DFT results

According to HSE06, monoclinic RbSbO₂ (space group C2/c) has a net spin moment of 0.00 μB per atom. According to r2SCAN+rVV10, Zn2GaPN4 (space group I-4) has a net spin moment of 0.00 μB per atom. According to r2SCAN, trigonal Cu₂Sr₃H₉ (space group P-3m1) has a net spin moment of 0.00 μB per atom. At the r2SCAN+rVV10 level, tetragonal SnZnK₂Se₄ (space group I-42m) shows an atomic volume of 26.7 Å³/atom. According to PBEsol, on the structure from HSE06, of the electrons alone, orthorhombic CuCsO (space group Cmcm) has a n_PBEsol of 1.963 and an optical birefringence from the PBEsol functional of 0.465. According to r2SCAN+rVV10, hexagonal NiCoC₂N₄ (space group P-6m2) has a largest atomic magnetic moment of 2.43 μ_B, a net magnetization of 0.00 T and an energy by which FM order is favored over the best competing order of -126.7 meV per magnetic atom. At the r2SCAN level, orthorhombic FeY₂Ge₆ (space group Amm2) (remark: the magnetic order is undecided) shows a net spin moment of 0.00 μB per atom. At the r2SCAN level, hexagonal AlIr₃Hf₉Si (space group P6₃/mmc) shows an atomic volume of 19.0 Å³/atom. At the r2SCAN level, cubic Sn₈AgPd₃ (space group Pm-3m) shows a net spin moment of 0.00 μB per atom. At the r2SCAN level, RhPdIn2 (space group P4/mmm) shows a net spin moment of 0.00 μB per atom. At the r2SCAN level, cubic Re₂WLu (space group Pm-3m) (without spin polarization) shows a density of 18.04 g/cm³, a cohesive energy Ec of 6.80 eV atom⁻¹ and a total DOS at the Fermi energy of 0.67 per eV per atom. According to r2SCAN, orthorhombic Be₂Mo₅B₄ (space group Cmmm) has a net spin moment of 0.00 μB per atom. At the r2SCAN level, the (221) surface plane of cubic Pb₃Y (space group Pm-3m) shows a specific surface energy of 0.46 J m⁻². According to r2SCAN, monoclinic TiZrLa₂O₆ (space group P2₁/c) has a net spin moment of 0.00 μB per atom. According to r2SCAN+rVV10, rhombohedral MoLaN₃ (space group R3c) has an atomic volume of 13.0 Å³/atom. At the r2SCAN level, RbInSn2Te6 (space group P1) shows a formation energy of -0.47 eV atom⁻¹.